Computed values

Task: estimate the DFT-LDA result for the point defect Ag_{Pt} (next to 4 Mg and 8 Pt) in orthorhombic Pt3Mg (#65) (doped with 8.33% silver).
Answer: near-Fermi-level density of states (DOS, window half-width ≈ 0.4 eV) 0.590 states/eV per atom

Task: estimate the r2SCAN meta-GGA result for the point defect Hg_{Sb} in orthorhombic CuSbSnS4 (#74) (site fraction 1/4).
Answer: near-Fermi-level density of states (DOS, window half-width ≈ 0.4 eV) 0.222 states/eV per atom

Task: estimate the DFT (PBEsol) result for Ba2SrIn (P4mm).
Answer: near-Fermi-level density of states (DOS, window half-width ≈ 0.4 eV) 1.189 states/eV per atom

Task: estimate the r²SCAN+D3(BJ) result for trigonal W3Nb2Si3C8 (#156).
Answer: near-Fermi-level density of states (DOS, window half-width ≈ 0.4 eV) 0.431 states/eV per atom